{"compound": "BaLaIrO6", "space_group": "P312, No. 149", "system": "iridium-193 Mössbauer spectra", "method": "r2SCAN meta-GGA", "ΔE_Q(Ir) [mm/s]": 0.68, "V_zz at the Ir nucleus [×10²¹ V/m²]": 4.44, "quadrupole asymmetry parameter for iridium": 0.00}
{"compound": "La2IrAu", "space_group": "P21/m, No. 11", "system": "gold-197 Mössbauer spectra", "method": "r2SCAN meta-GGA", "ΔE_Q(Au) [mm/s]": 2.78, "V_zz at the Au nucleus [×10²¹ V/m²]": 23.8, "quadrupole asymmetry parameter for gold": 0.79}
{"compound": "MgAg2Au", "space_group": "I-4m2", "system": "197Au Mössbauer spectrum", "method": "r2SCAN meta-GGA", "ΔE_Q(Au) [mm/s]": 0.17, "V_zz at the Au nucleus [×10²¹ V/m²]": 1.63, "quadrupole asymmetry parameter for gold": 0.00}
{"compound": "Ni2Pd5Au2", "space_group": "P-1, No. 2", "system": "gold-197 Mössbauer spectra", "method": "r2SCAN meta-GGA", "ΔE_Q(Au) [mm/s]": 0.49, "V_zz at the Au nucleus [×10²¹ V/m²]": 4.21, "quadrupole asymmetry parameter for gold": 0.76}
{"compound": "Y4AuC2S", "space_group": "P-6m2, No. 187", "system": "gold-197 Mössbauer spectra", "method": "r2SCAN meta-GGA", "ΔE_Q(Au) [mm/s]": 3.43, "V_zz at the Au nucleus [×10²¹ V/m²]": 32.4, "quadrupole asymmetry parameter for gold": 0.00}
{"compound": "Na2AuInCl6", "space_group": "P1, No. 1", "system": "gold-197 Mössbauer spectra", "method": "r2SCAN+rVV10", "ΔE_Q(Au) [mm/s]": -3.77, "V_zz at the Au nucleus [×10²¹ V/m²]": -35.3, "quadrupole asymmetry parameter for gold": 0.21}
{"compound": "Ag5Au2Bi", "space_group": "Immm", "system": "197Au Mössbauer spectrum", "method": "r2SCAN meta-GGA", "ΔE_Q(Au) [mm/s]": 0.37, "V_zz at the Au nucleus [×10²¹ V/m²]": 3.07, "quadrupole asymmetry parameter for gold": 0.90}
{"compound": "Fe6Pd12Au", "space_group": "R-3, No. 148", "system": "gold-197 Mössbauer spectra", "method": "r2SCAN meta-GGA", "ΔE_Q(Au) [mm/s]": 0.31, "V_zz at the Au nucleus [×10²¹ V/m²]": 2.91, "quadrupole asymmetry parameter for gold": 0.00}
{"compound": "UAuSi", "space_group": "P-6m2, No. 187", "system": "gold-197 Mössbauer spectra", "method": "r2SCAN meta-GGA", "ΔE_Q(Au) [mm/s]": 2.67, "V_zz at the Au nucleus [×10²¹ V/m²]": 25.1, "quadrupole asymmetry parameter for gold": 0.10}
{"compound": "Sc4Cu2AuZn", "space_group": "R-3m, No. 166", "system": "gold-197 Mössbauer spectra", "method": "r2SCAN meta-GGA", "ΔE_Q(Au) [mm/s]": 0.06, "V_zz at the Au nucleus [×10²¹ V/m²]": 0.52, "quadrupole asymmetry parameter for gold": 0.00}
{"compound": "La2IrSi2", "space_group": "C2/m, No. 12", "system": "iridium-193 Mössbauer spectra", "method": "r2SCAN meta-GGA", "ΔE_Q(Ir) [mm/s]": 6.75, "V_zz at the Ir nucleus [×10²¹ V/m²]": 43.8, "quadrupole asymmetry parameter for iridium": 0.06}
{"compound": "Ca5Au3", "space_group": "P63/mcm, No. 193", "system": "gold-197 Mössbauer spectra", "method": "r2SCAN meta-GGA", "ΔE_Q(Au) [mm/s]": 0.82, "V_zz at the Au nucleus [×10²¹ V/m²]": 7.71, "quadrupole asymmetry parameter for gold": 0.19}
{"compound": "La3Ir2In3", "space_group": "C2/m", "system": "193Ir Mössbauer spectrum", "method": "r2SCAN meta-GGA", "ΔE_Q(Ir) [mm/s]": 7.69, "V_zz at the Ir nucleus [×10²¹ V/m²]": 48.7, "quadrupole asymmetry parameter for iridium": 0.38}
{"compound": "MgAg4Au4", "space_group": "I4/mmm, No. 139", "system": "gold-197 Mössbauer spectra", "method": "r2SCAN meta-GGA", "ΔE_Q(Au) [mm/s]": 0.47, "V_zz at the Au nucleus [×10²¹ V/m²]": 4.24, "quadrupole asymmetry parameter for gold": 0.54}
{"compound": "AgAuC4S4O12F12", "space_group": "C2/c", "system": "197Au Mössbauer spectrum", "method": "r2SCAN+rVV10", "ΔE_Q(Au) [mm/s]": -1.35, "V_zz at the Au nucleus [×10²¹ V/m²]": -12.3, "quadrupole asymmetry parameter for gold": 0.48}
{"compound": "RbAuH", "space_group": "Cmmm", "system": "197Au Mössbauer spectrum", "method": "r2SCAN+rVV10", "ΔE_Q(Au) [mm/s]": -9.80, "V_zz at the Au nucleus [×10²¹ V/m²]": -92.2, "quadrupole asymmetry parameter for gold": 0.11}
{"compound": "La4Au2O", "space_group": "Cmce, No. 64", "system": "gold-197 Mössbauer spectra", "method": "r2SCAN meta-GGA", "ΔE_Q(Au) [mm/s]": 3.54, "V_zz at the Au nucleus [×10²¹ V/m²]": 31.4, "quadrupole asymmetry parameter for gold": 0.63}
{"compound": "Mg2IrPt", "space_group": "P4/mmm, No. 123", "system": "iridium-193 Mössbauer spectra", "method": "r2SCAN meta-GGA", "ΔE_Q(Ir) [mm/s]": 0.77, "V_zz at the Ir nucleus [×10²¹ V/m²]": 4.99, "quadrupole asymmetry parameter for iridium": 0.00}
{"compound": "AuGa4Se7", "space_group": "Pmn21", "system": "197Au Mössbauer spectrum", "method": "r2SCAN+rVV10", "ΔE_Q(Au) [mm/s]": 3.95, "V_zz at the Au nucleus [×10²¹ V/m²]": 34.7, "quadrupole asymmetry parameter for gold": 0.67}
{"compound": "SrAuScSe3", "space_group": "Cmcm, No. 63", "system": "gold-197 Mössbauer spectra", "method": "r2SCAN meta-GGA", "ΔE_Q(Au) [mm/s]": 1.33, "V_zz at the Au nucleus [×10²¹ V/m²]": 11.2, "quadrupole asymmetry parameter for gold": 0.88}
{"compound": "YMgIr4", "space_group": "F-43m, No. 216", "system": "iridium-193 Mössbauer spectra", "method": "r2SCAN meta-GGA", "ΔE_Q(Ir) [mm/s]": -3.11, "V_zz at the Ir nucleus [×10²¹ V/m²]": -20.2, "quadrupole asymmetry parameter for iridium": 0.00}
{"compound": "MoCr4Ir", "space_group": "F-43m, No. 216", "system": "iridium-193 Mössbauer spectra", "method": "r2SCAN meta-GGA", "ΔE_Q(Ir) [mm/s]": -0.02, "V_zz at the Ir nucleus [×10²¹ V/m²]": -0.101, "quadrupole asymmetry parameter for iridium": 0.00}
{"compound": "Y3RhIr2In2Sn", "space_group": "Amm2, No. 38", "system": "iridium-193 Mössbauer spectra", "method": "r2SCAN meta-GGA", "ΔE_Q(Ir) [mm/s]": 5.07, "V_zz at the Ir nucleus [×10²¹ V/m²]": 32.3, "quadrupole asymmetry parameter for iridium": 0.32}
{"compound": "Y3Pd2Au", "space_group": "P4/mmm, No. 123", "system": "gold-197 Mössbauer spectra", "method": "r2SCAN meta-GGA", "ΔE_Q(Au) [mm/s]": 0.05, "V_zz at the Au nucleus [×10²¹ V/m²]": 0.43, "quadrupole asymmetry parameter for gold": 0.00}